1. amorphous InGaZnO4 (cooled at 3 K/ps), O atom (bonded to 1 In, 1 Ga and 1 Zn; 2.49 Å from the defect) at an O vacancy (charge +2; the missing O was bonded to 1 In, 1 Ga and 2 Zn; nearest metals Zn at 2.2 Å, In at 2.5 Å, Ga at 2.7 Å, Zn at 3.0 Å and In at 3.5 Å): HSE06 on r²SCAN geometries (remark: such values missed their lab check; a learned potential made the glass; includes a lasting rearrangement of the glass) nuclear quadrupole coupling constant C_Q of ¹⁷O 5.58 MHz
2. amorphous In-Ga oxide (In:Ga = 1:2), O atom (bonded to 1 In and 2 Ga; 3.08 Å from the defect) at an O vacancy holding one H (charge -1; as H on metal; the missing O was bonded to 2 In and 2 Ga; nearest metals Ga at 1.9 Å, Ga at 2.4 Å, In at 2.5 Å, In at 2.6 Å and In at 2.7 Å): HSE06 on r²SCAN geometries (remark: such values missed their lab check; a learned potential made the glass; metals trap two of the electrons, and in HSE06 such forms are almost never as stable as charge +1) nuclear quadrupole coupling constant C_Q of ¹⁷O 4.36 MHz
3. amorphous In-Zn oxide (In:Zn = 1:3), O atom (bonded to 1 In and 3 Zn; 2.85 Å from the defect) at an O vacancy holding one H (charge -1; as H on metal; the missing O was bonded to 4 Zn; nearest metals Zn at 1.3 Å, Zn at 1.7 Å, Zn at 1.7 Å, Zn at 2.8 Å and In at 3.3 Å): r2SCAN (remark: such values missed their lab check; a learned potential made the glass; it may ionize in a larger cell; metals trap two of the electrons, and in HSE06 such forms are almost never as stable as charge +1; includes a lasting rearrangement of the glass) nuclear quadrupole coupling constant C_Q of ¹⁷O 2.33 MHz, ηQ 0.41
4. a-InGaZnO (In:Ga:Zn = 3:1:1), O atom (bonded to 2 In and 2 Zn at 1.98 to 2.46 Å), defect-free, melt-quenched sample 1: HSE06 on r²SCAN geometries (remark: such values missed their lab check; a learned potential made the glass) nuclear quadrupole coupling constant C_Q of ¹⁷O -3.30 MHz
5. amorphous In-Ga-Zn oxide (In:Ga:Zn = 5:1:6), O atom (bonded to 2 In, 1 Ga and 1 Zn at 1.94 to 2.22 Å), defect-free, quenched sample 2: r²SCAN with semicore states (remark: such values missed their lab check; a learned potential made the glass) nuclear quadrupole coupling constant C_Q of ¹⁷O -1.29 MHz
6. amorphous In-Zn oxide (In:Zn = 1:1), O atom (bonded to 2 In and 3 Zn; 3.11 Å from the defect) at interstitial H (charge -1; as H on metal; nearest metals Zn at 1.6 Å, Zn at 1.8 Å, In at 2.6 Å, In at 2.8 Å and Zn at 3.2 Å): r2SCAN (remark: such values missed their lab check; a learned potential made the glass; usually not the lowest form at this charge; includes a lasting rearrangement of the glass) nuclear quadrupole coupling constant C_Q of ¹⁷O 1.60 MHz, ηQ 0.73
7. a-InGaZnO (In:Ga:Zn = 4:2:3), O atom (bonded to 4 Zn; 2.91 Å from the defect) at interstitial H (charge -1; as a hydroxyl; nearest metals Ga at 2.3 Å, Zn at 2.5 Å, Zn at 2.5 Å, Zn at 2.5 Å and Ga at 2.6 Å): r2SCAN (remark: such values missed their lab check; a learned potential made the glass; it may ionize in a larger cell; metals trap two of the electrons, and in HSE06 such forms are almost never as stable as charge +1) nuclear quadrupole coupling constant C_Q of ¹⁷O -2.39 MHz, ηQ 0.65
8. a-InGaZnO (In:Ga:Zn = 1:1:4), O atom (bonded to 1 In and 2 Zn; 3.91 Å from the defect) at interstitial H (charge -1; as a hydroxyl; nearest metals Zn at 2.3 Å, In at 2.6 Å, Ga at 2.7 Å, In at 2.8 Å and Ga at 2.8 Å): LAK on r²SCAN geometries (remark: such values missed their lab check; a learned potential made the glass; it may ionize in a larger cell; metals trap two of the electrons, and in HSE06 such forms are almost never as stable as charge +1) nuclear quadrupole coupling constant C_Q of ¹⁷O 4.54 MHz
9. a-InGaZnO (In:Ga:Zn = 1:3:2), O atom (bonded to 2 Ga and 1 Zn; 2.34 Å from the defect) at an O vacancy (charge +2; the missing O was bonded to 3 Ga; nearest metals Ga at 2.3 Å, Ga at 2.6 Å, Ga at 2.8 Å, Ga at 2.8 Å and Zn at 2.9 Å): r2SCAN (remark: such values missed their lab check; a learned potential made the glass) nuclear quadrupole coupling constant C_Q of ¹⁷O 5.76 MHz, ηQ 0.48
10. Ga2O3 (amorphous), O atom (bonded to 3 Ga; 2.68 Å from the defect) at interstitial H (charge -1; as a hydroxyl; nearest metals Ga at 2.5 Å, Ga at 2.5 Å, Ga at 2.6 Å, Ga at 2.7 Å and Ga at 2.7 Å): LAK on r²SCAN geometries (remark: such values missed their lab check; a learned potential made the glass; metals trap two of the electrons, and in HSE06 such forms are almost never as stable as charge +1; includes a lasting rearrangement of the glass) nuclear quadrupole coupling constant C_Q of ¹⁷O 5.22 MHz
11. a-InGaZnO (In:Ga:Zn = 2:2:1), O atom (bonded to 1 In and 2 Ga; 3.57 Å from the defect) at interstitial H (charge -1; as a hydroxyl; nearest metals Ga at 2.4 Å, Zn at 2.4 Å, Ga at 2.6 Å, In at 2.8 Å and Zn at 2.9 Å): r2SCAN (remark: such values missed their lab check; a learned potential made the glass; it may ionize in a larger cell; metals trap two of the electrons, and in HSE06 such forms are almost never as stable as charge +1) nuclear quadrupole coupling constant C_Q of ¹⁷O 5.14 MHz, ηQ 0.39
12. a-InGaZnO (In:Ga:Zn = 4:1:1), O atom (bonded to 3 In; 3.09 Å from the defect) at an O vacancy holding two H (charge 0; as two H on metals; the missing O was bonded to 3 In and 1 Zn; nearest metals In at 2.1 Å, In at 2.1 Å, In at 2.1 Å, In at 3.3 Å and In at 3.8 Å): r2SCAN (remark: such values missed their lab check; a learned potential made the glass; includes a lasting rearrangement of the glass) nuclear quadrupole coupling constant C_Q of ¹⁷O 2.66 MHz, ηQ 0.70
13. amorphous ternary oxide containing gallium and zinc in a mole ratio of 1 to 2, O atom (bonded to 1 Ga and 3 Zn; 3.18 Å from the defect) at an O vacancy holding one H (charge -1; as H on metal; the missing O was bonded to 2 Ga and 2 Zn; nearest metals Ga at 1.8 Å, Zn at 2.6 Å, Zn at 2.8 Å, Zn at 3.3 Å and Zn at 3.4 Å): r2SCAN (remark: such values missed their lab check; a learned potential made the glass; metals trap two of the electrons, and in HSE06 such forms are almost never as stable as charge +1; includes a lasting rearrangement of the glass) nuclear quadrupole coupling constant C_Q of ¹⁷O 2.55 MHz, ηQ 0.33
14. amorphous In-Ga-Zn oxide (In:Ga:Zn = 10:1:1), O atom (bonded to 2 In, 1 Ga and 1 Zn; 3.53 Å from the defect) at interstitial H (charge +1; as a hydroxyl; nearest metals Ga at 2.4 Å, In at 2.6 Å, In at 2.9 Å, In at 3.1 Å and In at 3.3 Å): HSE06 on r²SCAN geometries (remark: such values missed their lab check; a learned potential made the glass; includes a lasting rearrangement of the glass) nuclear quadrupole coupling constant C_Q of ¹⁷O 2.75 MHz
15. amorphous In-Ga-Zn oxide (In:Ga:Zn = 3:2:1), O atom (bonded to 3 Ga; 3.18 Å from the defect) at interstitial H (charge +1; as a hydroxyl; nearest metals Ga at 2.4 Å, Zn at 2.5 Å, Ga at 3.1 Å, In at 3.2 Å and Zn at 3.7 Å): LAK on r²SCAN geometries (remark: such values missed their lab check; a learned potential made the glass) nuclear quadrupole coupling constant C_Q of ¹⁷O 3.92 MHz
16. amorphous In-Ga oxide (In:Ga = 3:1), O atom (bonded to 2 In and 1 Ga at 1.89 to 2.15 Å), defect-free, quenched sample 1: r2SCAN (remark: such values missed their lab check; a learned potential made the glass) nuclear quadrupole coupling constant C_Q of ¹⁷O 3.83 MHz, ηQ 0.48
17. a-InGaZnO (In:Ga:Zn = 3:1:2), O atom (bonded to 3 In; 3.93 Å from the defect) at an O vacancy holding one H (charge -1; as H on metal; the missing O was bonded to 4 In; nearest metals In at 1.9 Å, In at 2.0 Å, In at 2.3 Å, In at 2.3 Å and Ga at 3.5 Å): LAK on r²SCAN geometries (remark: such values missed their lab check; a learned potential made the glass; metals trap two of the electrons, and in HSE06 such forms are almost never as stable as charge +1) nuclear quadrupole coupling constant C_Q of ¹⁷O 4.83 MHz
18. amorphous ternary oxide containing gallium and zinc in a mole ratio of 1 to 5, O atom (bonded to 1 Ga and 3 Zn; 2.94 Å from the defect) at interstitial H (charge +1; as a hydroxyl; nearest metals Ga at 2.3 Å, Zn at 2.6 Å, Ga at 2.7 Å, Zn at 2.9 Å and Zn at 3.1 Å): HSE06 on r²SCAN geometries (remark: such values missed their lab check; a learned potential made the glass) nuclear quadrupole coupling constant C_Q of ¹⁷O -3.61 MHz
19. a-InGaZnO (In:Ga:Zn = 2:1:2), O atom (bonded to 2 Ga and 1 Zn; to 1 In and 2 Ga without the defect; 2.65 Å from the defect) at interstitial H (charge -1; as H on metal; nearest metals Ga at 1.7 Å, Ga at 1.8 Å, In at 2.7 Å, Zn at 3.0 Å and Ga at 3.3 Å): r2SCAN (remark: such values missed their lab check; a learned potential made the glass; usually not the lowest form at this charge) nuclear quadrupole coupling constant C_Q of ¹⁷O 3.97 MHz, ηQ 0.39
20. a-InGaZnO (In:Ga:Zn = 2:1:1), O atom (neighbours Ga at 1.83 Å (which has 3 O), Zn at 1.93 Å (4 O), Zn at 1.99 Å (5 O); 2.6 Å from the defect) at an O vacancy holding one H (charge -1; as H on metal; the missing O was bonded to 2 In and 1 Ga; nearest metals In at 1.9 Å, Ga at 2.1 Å, In at 2.3 Å, Zn at 2.7 Å and Zn at 3.2 Å): HSE06 on r²SCAN geometries (remark: such values missed their lab check; a learned potential made the glass; it may ionize in a larger cell; metals trap two of the electrons, and in HSE06 such forms are almost never as stable as charge +1; the sign means little, as η is near 1) nuclear quadrupole coupling constant C_Q of ¹⁷O 3.74 MHz, ηQ 0.95
21. amorphous In2O3, O atom (bonded to 3 In; 3.70 Å from the defect) at an O vacancy (charge 0; the missing O was bonded to 3 In; nearest metals In at 1.7 Å, In at 2.0 Å, In at 2.6 Å, In at 3.8 Å and In at 3.8 Å): LAK on r²SCAN geometries (remark: such values missed their lab check; a learned potential made the glass; it may ionize in a larger cell) nuclear quadrupole coupling constant C_Q of ¹⁷O 4.55 MHz
22. amorphous In-Ga-Zn oxide (In:Ga:Zn = 1:3:6), O atom (bonded to 1 In, 1 Ga and 2 Zn; 3.20 Å from the defect) at an O vacancy holding one H (charge -1; as H on metal; the missing O was bonded to 1 In, 1 Ga and 1 Zn; nearest metals Ga at 2.1 Å, Zn at 2.3 Å, Zn at 3.1 Å, In at 3.4 Å and Zn at 3.5 Å): r2SCAN (remark: such values missed their lab check; a learned potential made the glass; it may ionize in a larger cell; metals trap two of the electrons, and in HSE06 such forms are almost never as stable as charge +1) nuclear quadrupole coupling constant C_Q of ¹⁷O 4.19 MHz, ηQ 0.14
23. a-InGaZnO (In:Ga:Zn = 2:1:3), O atom (bonded to 2 In and 1 Zn; to 3 In and 1 Zn without the defect; 2.85 Å from the defect) at an O vacancy holding one H (charge +1; as H on metal; the missing O was bonded to 2 In and 2 Zn; nearest metals In at 1.9 Å, Zn at 1.9 Å, In at 2.4 Å, Zn at 2.4 Å and Zn at 3.7 Å): LAK on r²SCAN geometries (remark: such values missed their lab check; a learned potential made the glass) nuclear quadrupole coupling constant C_Q of ¹⁷O -4.33 MHz